Computed values

CuKO (Pnma, orthorhombic) | DD-r2SCANH with spin-orbit coupling | calculated band gap: 3.7 eV
Zr2NaN3 (Immm, orthorhombic) | hybrid DFT (HSE06) | calculated min. direct gap: 2.01 eV
AuPd2Lu (P42/mmc, tetragonal) | DFT (r2SCAN) | plasma energy ħω_p (r2SCAN): 2.99 eV | line resistivity at 8 nm linewidth and 300 K (square cross-section, r2SCAN): 31.8 μΩ cm | phonon contribution to the resistivity at 77 K (Ziman formula, r2SCAN meta-GGA): 2.85 μΩ cm | temperature coefficient of resistivity (TCR) due to electron-phonon scattering at 300 K, calculated with r2SCAN: 0.35 % per K | τ_Drude(300 K): 37.5 fs | maximum-to-minimum directional resistivity ratio from the r²SCAN functional: 1.16
SnAlCa (P3m1, trigonal) | DFT (r2SCAN) | formation energy: -0.4 eV/atom
PtZn2Te2I4 (P-3m1, trigonal) | hybrid DFT (HSE06) | calculated min. direct gap: 1.34 eV
HgAsS3 (P-1, triclinic), gap: HSE06, wavelength: 589, thickness: 500 | an independent-particle absorption spectrum (r2SCAN, shifted to HSE06's gap) | calculated absorption onset relative to the band gap: 0.48 eV | index of refraction at 589 nm: 3.12 | birefringence (λ = 589 nm): 0.217
InCd2Sr (I4/mcm, tetragonal), wavelength: 532, thickness: 10 | DFT (r2SCAN) | smallest principal plasma frequency ħω_p: 5.11 eV | ratio of the second-largest to the largest principal plasma energy: 0.81 | spectral reflectance at 532 nm: 75 % | plasmonic quality factor −ε1/ε2 at 532 nm: 1.42 | L*: 90 | a*: 1
SrRaSi (Pnma, orthorhombic) | LAK | ρ: 4.92 g/cm^3
MgCuYS3 (Cmcm, orthorhombic) | DFT (r2SCAN) | atomic volume: 18 Å³/atom
β-manganese(II) selenide | DFT (r2SCAN) | largest atomic magnetic moment: 4.25 Bohr magnetons | magnetisation μ0M: 0.00 T | energy by which FM order is favored over the best competing order: -137 meV per magnetic atom
Cd2K3F7 (Cmc21, orthorhombic) | r2SCAN, at 0 K, by one route | spontaneous polarization: 3.5 μC cm⁻²
GeIBr (Pnma, orthorhombic) | r2SCAN+rVV10 | εs: 18
Ba5Nb8O18 (P4/mmm) | r2SCAN, for the best-conducting or the mean polarisation (remark: above a zero of ε1 at 1.52 eV that is too damped to count) | ħω_p of the lowest plasmon (most conductive polarisation or polarisation average): 13.46 eV
Na5TiNb3O12 (P3) | DFT (PBEsol) | magnetization M: 0.0 μB per atom
BeIrFeV (F-43m, cubic) | DFT (r2SCAN) | atomic volume: 11 Å³/atom
thallium monosulfide (TlS) (I4/mcm, tetragonal) | DFT (PBE) | maximum eigenvalue of the hole effective-mass tensor: 1.46 m₀ | DOS effective mass md* for holes: 0.74 m₀ | vertical energy spacing from the valence band edge to the next band below: 0.91 eV | smallest separation ΔE_min to the next band for near-edge hole states: 0.85 eV | electron–hole directional contrast: 3.9 | larger of the average electron and hole effective masses: 0.69 m₀; vs lab value: hole mass 0.11 m_e (tetragonal, density-of-states)
Na5Li3Nb8O24 (R3) | DFT (r2SCAN) | formation energy: -2.7 eV/atom
lithium niobate-type magnesium metatitanate | DFT (PBEsol) | formation energy: -3.0 eV/atom; vs lab value: MgTiO3 (trigonal, R-3): formation enthalpy -1572.6 kJ/mol, or -3.2598 eV/atom (298 K)
Ir3Rh6Ti (C2/m, monoclinic) | DFT (r2SCAN) | atomic volume: 14 Å³/atom
AlB2-type YB2 (P6/mmm) | DFT (PBEsol) | lowest principal resistivity ρ_min at 300 K (phonon scattering only): 12.05 μΩ cm | electrical resistivity anisotropy ratio (max/min): 1.21 | electrical resistivity of a square nanowire 8 nm wide at 300 K: 23.6 μΩ cm
K2MoO4(CO2) (C2) | DFT (PBEsol) | magnetization M: 0.0 μB per atom
NiSi5P4 (I-4, tetragonal) | r2SCAN+rVV10 | atomic volume: 18 Å³/atom
CdCl2·H2O (Pnma) | r2SCAN+rVV10 | formation energy: -1.2 eV/atom; vs lab value: formation enthalpy -688 kJ/mol for CdCl2(H2O)1 (298 K)
NiCaGeH (P4/nmm, tetragonal) | phonons alone in PBEsol, at 300 K | electron mean free path λ (300 K): 7.5 nm